- BH3* dissociation to BH2* + H* on Cl/Mo(110) with 5.3 Cl atoms/nm², 1.12 nm² cell: harmonic transition-state theory on rev-vdW-DF2 (remark: this method missed its lab check on clean surfaces' barriers; any barrier to entering the layer is left out) log10 γ (reaction probability per gas-phase collision with the surface, no blocking by the layer, 300 °C) 0.0